cadmium bromide (0001) [4H polytype]/Mg<sub>4</sub>Ta<sub>2</sub>O<sub>9</sub> (0001) junction | r2SCAN+rVV10 | ideal work of separation (W<sub>sep</sub>) 0.322 J m⁻² | minimum distance across the interface d<sub>min</sub> 2.83 angstrom | interface dipole Δ 0.252 eV